First-principles data

r²SCAN predicts that hexagonal BaNiO₃ (No. 186) (+3% uniaxial strain along [11-20], other dimensions held) (remark: doubtful) has a lowest q = 0 optical phonon frequency ν_opt (minus sign if imaginary) of 17.08 cm-1, a mean clamped-ion dielectric constant of 5.453 and a polarization-averaged long-wavelength refractive index of 2.335.
HSE06+D3 predicts that Sn3S2Se4 (P-3m1) (+1.5% biaxial strain in the (0001) plane) has a theoretical direct band gap of 1.878 eV, an E_strain of 5.347 meV atom⁻¹ and a mean in-plane stress σ∥ (positive = tensile) of 1.981 GPa.
r2SCAN+SOC gives tetragonal Pd₂AgCu₃ (No. 123) a ΔHf of -0.1 eV/atom.
WC gives tetragonal Ba₂PbSrO₄ (No. 123) a ΔHf of -2.2 eV/atom.